First-principles data

compound & system & theory & remark & H_rel (298 K, separated reactants as zero) [kJ mol⁻¹] \\
\hline
the reactant complex of the gas-phase protolysis Ta(NH2)2I3 + NH3 → Ta(NH2)3I2 + HI & singlet & r2SCAN-D4//ωB97X-D3(BJ) & not checked against measurements & -100.5 \\
encounter complex for gas-phase conversion of Pt(CH2CHCH2)2 and Si2H6 into PtH(CH2CHCH2) and CH2CHCH2SiH2SiH3 by ligand exchange & singlet & ωB97M-V//ωB97X-D3(BJ) & not checked against measurements & -46.1 \\
reactant complex of the gas-phase reaction MoH2Cp2 + Si(NH2)(OSiH3)3 → MoH2(NH2)Cp + Si(OSiH3)3(cyclo[CHCHCHCHCH]) & singlet; second reactant: a molecular model of an amino group on oxide; surface modeled: silicon oxynitride & ωB97M-V//ωB97X-D3(BJ) & not checked against measurements & -36.3 \\
encounter complex for gas-phase conversion of CoCl2 and SiH(CH3)3 into CoHCl and SiCl(CH3)3 by ligand exchange & quartet & ωB97M-V//ωB97X-D3(BJ) & not checked against measurements & -52.4 \\
the product complex of the gas-phase abstraction Ru(C6H6)(chd) + O → Ru(cyclo[CH2CHCHCHCHCH])(C6H6) + OH & triplet; chd: 1,3-cyclohexadiene & PBE0-D3(BJ)//ωB97X-D3(BJ) & not checked against measurements & -252.9 \\
product complex of the gas-phase ligand exchange Pt(CH3)2(cod) + SiCl4 → Pt(CH3)(cod)Cl + SiCl3CH3 & singlet; cod: 1,5-cyclooctadiene & PW6B95-D3(BJ)//ωB97X-D3(BJ) & not checked against measurements & -87.1 \\
the product complex of the gas-phase abstraction ReCl5 + SiCl3 → ReCl4 + SiCl4 & quartet & PW6B95-D3(BJ)//ωB97X-D3(BJ) (ωB97X-V for some structures) & not checked against measurements; strong spin-orbit coupling is left out & -217.7 \\
product complex of the gas-phase oxygen transfer MoBr4 + N2O → MoOBr4 + N2 & triplet & r2SCAN-D4//ωB97X-D3(BJ) & not checked against measurements & -194.9 \\
ligand-transfer intermediate in the gas-phase reaction VCl4 + AlH(CH3)2 → VHCl3 + Al(CH3)2Cl & doublet, with both the old and the new bonds & PW6B95-D3(BJ)//ωB97X-D3(BJ) & not checked against measurements & -102.0 \\
reactant complex of the gas-phase protolysis Mo((CH3)3CN)2(N(CH3)2)2 + HCOOH → Mo((CH3)3CN)2(N(CH3)2)(HCOO) + HN(CH3)2 & singlet & r2SCAN-D4//ωB97X-D3(BJ) & not checked against measurements & -48.7 \\
the reactant complex of the gas-phase abstraction Al(N(CH3)2)3 + H → Al(CH3NCH2)(N(CH3)2)2 + H2 & doublet & ωB97M-V//ωB97X-D3(BJ) & not checked against measurements & -90.2 \\
encounter complex for gas-phase conversion of WO2Cl2 and AlH(CH3)2 into WH(O)2Cl and Al(CH3)2Cl by ligand exchange & singlet & PBE0-D3(BJ)//ωB97X-D3(BJ) & not checked against measurements & -150.9 \\
the product complex of the gas-phase protolysis Mo((CH3)3CN)2(N(CH3)2)2 + HCOOH → Mo((CH3)3CN)2(N(CH3)2)(HCOO) + HN(CH3)2 & singlet & ωB97M-V//ωB97X-D3(BJ) & not checked against measurements & -99.9 \\
product complex (PC) for the silylation HfI4(g) + SiHCl3(g) → Hf(SiCl3)I3(g) + HI(g) & singlet & ωB97M-V//ωB97X-D3(BJ) & not checked against measurements & 146.4 \\
gas-phase SiH(OCH3)3 + AlH3 ligand-exchange product complex before dissociation into SiH2(OCH3)2 and AlH2(CH3O) & singlet & PBE0-D3(BJ)//ωB97X-D3(BJ) & not checked against measurements & -126.1 \\
the reactant complex of the gas-phase protolysis Ti(NH2)F3 + NH3 → Ti(NH2)2F2 + HF & singlet & PW6B95-D3(BJ)//ωB97X-D3(BJ) & not checked against measurements & -60.7 \\
encounter complex for gas-phase conversion of Ir(CH2CHCH2)(CO)3 and Zn(C2H5)2 into Ir(C2H5)(CO)3 and Zn(CH2CHCH2)(C2H5) by ligand exchange & singlet & r2SCAN-D4//ωB97X-D3(BJ) & not checked against measurements & -13.6 \\
reactant complex of the gas-phase protolysis MgCp2 + N2H4 → Mg(NH2NH)Cp + CpH & singlet & r2SCAN-D4//ωB97X-D3(BJ) & not checked against measurements & -41.2 \\
an intermediate of the gas-phase protolysis RhF6 + CH3SH → Rh(CH3S)F5 + HF & quartet, whose only reacting bonds are the old Rh-F and the new H-F & r2SCAN-D4//ωB97X-D3(BJ) & not checked against measurements & -129.9 \\
ligand-transfer intermediate in the gas-phase reaction WH3F3 + BH3 → WH4F2 + BH2F & singlet, with both the old and the new bonds & PW6B95-D3(BJ)//ωB97X-D3(BJ) & not checked against measurements & -108.4 \\
gas-phase Hf(CH3O)4 + AlCl3 ligand-exchange product complex before dissociation into Hf(CH3O)3Cl and Al(CH3O)Cl2 & singlet & ωB97M-V//ωB97X-D3(BJ) & not checked against measurements & -257.6 \\
gas-phase RhF6 + Zn(C2H5)2 ligand-exchange product complex before dissociation into Rh(C2H5)F5 and Zn(C2H5)F & quartet & PW6B95-D3(BJ)//ωB97X-D3(BJ) & not checked against measurements & -533.3 \\
reactant complex of the gas-phase insertion SiH(N(CH3)2)3 + SiCl2 → CH3N(CH3)Si(N(CH3)2)(SiHCl2)N(CH3)CH3 & singlet & r2SCAN-D4//ωB97X-D3(BJ) & not checked against measurements & -83.3 \\
an intermediate of the gas-phase ligand exchange B(CH2CH3)(CH3)2 + Zn(C2H5)2 → B(CH2CH3)2(CH3) + Zn(C2H5)(CH3) & singlet, with both the old and the new bonds & PBE0-D3(BJ)//ωB97X-D3(BJ) & not checked against measurements & -7.9 \\
reactant complex of the gas-phase abstraction Ru(C2H5)Cp(CO)2 + F → Ru(CH3CH)Cp(CO)2 + HF & doublet & PW6B95-D3(BJ)//ωB97X-D3(BJ) & not checked against measurements & -166.1 \\
post-reaction complex of the abstraction In(CH3)3 + NH2 → In(CH2)(CH3)2 + NH3 in the gas phase & doublet & PW6B95-D3(BJ)//ωB97X-D3(BJ) & not checked against measurements & -79.9 \\
the reactant complex of the gas-phase protolysis CrO2Cl2 + HN(CH3)2 → CrO2(N(CH3)2)Cl + HCl & singlet & PW6B95-D3(BJ)//ωB97X-D3(BJ) & not checked against measurements & -55.9 \\
Sn(CH3O)2(CH3)2···CH3OH precursor complex on the gas-phase protolysis pathway to Sn(CH3O)3(CH3) + CH4 & singlet & ωB97M-V//ωB97X-D3(BJ) & not checked against measurements & -39.1 \\
reactant complex (RC) of Nb(N(CH3)2)5 + H2O2 → Nb(N(CH3)2)4(OOH) + HN(CH3)2, a gas-phase protolysis & singlet & PW6B95-D3(BJ)//ωB97X-D3(BJ) & not checked against measurements & -28.4 \\
product complex of the gas-phase ligand exchange Cu(iPr-amd) + TiCl4 → CuCl + Ti(iPr-amd)Cl3 & singlet; iPr-amd: N,N'-diisopropylacetamidinate & ωB97M-V//ωB97X-D3(BJ) & not checked against measurements & -231.7 \\
the product complex of the gas-phase ligand exchange PtHF5 + AlH3 → PtH2F4 + AlH2F & triplet & PBE0-D3(BJ)//ωB97X-D3(BJ) & not checked against measurements; a species has a lower, rearranged form; strong spin-orbit coupling is left out & -822.7 \\
the product complex of the gas-phase ligand exchange SiHCl2CH3 + Al(CH3)3 → SiCl2(CH3)2 + AlH(CH3)2 & singlet & PW6B95-D3(BJ)//ωB97X-D3(BJ) & not checked against measurements & -51.5 \\